Pt1 Sn1 Sr1 (No. 62); r2SCAN; computed band-gap energy: 0.00 eV
Ba1 Ce1 N2 (No. 194); PBE; computed band-gap energy: 0.70 eV
spinel Hf₃N₄; HSE06; computed band-gap energy: 1.93 eV; vs observed: Hf3N4 (cubic (c-Hf3N4), I-43d): band gap 1.8 eV
NaBaBi (Pnma); HSE06; computed band-gap energy: 1.13 eV
Ba1 Ni1 O2 (No. 63); HSE06; computed band-gap energy: 2.68 eV
Ag1 O4 S1 (No. 15); r2SCAN; computed band-gap energy: 0.75 eV
Hf1 Li2 N2 (No. 164); HSE06; computed band-gap energy: 2.94 eV
H5 Ru1 Sr2 (No. 123); r2SCAN; computed band-gap energy: 0.00 eV
Li1 O2 Sc1 (No. 141); r2SCAN; computed band-gap energy: 4.51 eV
Po4 Ta1 Tl3 (No. 217); DD-r2SCANH with spin-orbit coupling; computed band-gap energy: 1.08 eV
Bi1 O6 Rb2 Ta1 (No. 166); HSE06; computed band-gap energy: 0.72 eV
brucite (Mg(OH)₂); HSE06; computed band-gap energy: 6.49 eV
Br3 Cd1 Tl1 (No. 63); DD-RSH-CAM with spin-orbit coupling; computed band-gap energy: 4.54 eV
Cs1 Sb3 Zn4 (No. 123); HSE06; computed band-gap energy: 0.00 eV
P4 Th3 (No. 220); r2SCAN; computed band-gap energy: 0.53 eV; vs observed: band gap 0.43 eV (P4 Th3 type)
Au3 Fe4 Pt9 (No. 123); r2SCAN; computed band-gap energy: 0.00 eV
Cs1 H1 (No. 194); HSE06; computed band-gap energy: 3.87 eV; vs observed: Cs1 H1 (Fm-3m): band gap 4.4 eV (at zero pressure)
Al1 Fe2 Si2 (No. 54); r2SCAN; computed band-gap energy: 0.00 eV
Mg3BN3 (P-6m2); r2SCANh; computed band-gap energy: 2.53 eV
C1 Re2 Si1 (No. 194); r2SCAN; computed band-gap energy: 0.00 eV
As1 Cs1 F4 (No. 4); PBE; computed band-gap energy: 4.70 eV
C1 F2 Sc2 (No. 166); HSE06; computed band-gap energy: 1.82 eV
Lu1 O3 Tm1 (No. 155); HSE06 (remark: 4f levels left out); computed band-gap energy: 5.94 eV
MgPtS2 (C2/m); HSE06; computed band-gap energy: 1.80 eV
Br6 Mg2 Zr1 (No. 11); HSE06; computed band-gap energy: 0.93 eV
Ag1 F6 Ga1 Tl2 (No. 87); HSE06; computed band-gap energy: 4.63 eV
Al1 Cs1 I4 (No. 186); HSE06; computed band-gap energy: 4.32 eV
Au1 Nb1 O4 Tl2 (No. 123); HSE06; computed band-gap energy: 1.55 eV
Al1 Br7 Se1 (No. 160); HSE06; computed band-gap energy: 2.32 eV
CdAl3P3Se (P3m1); HSE06; computed band-gap energy: 2.59 eV
H7 Mg2 Mn1 (No. 111); HSE06; computed band-gap energy: 2.90 eV
H6 I2 N2 Ni1 (No. 10); r2SCAN+rVV10; computed band-gap energy: 1.46 eV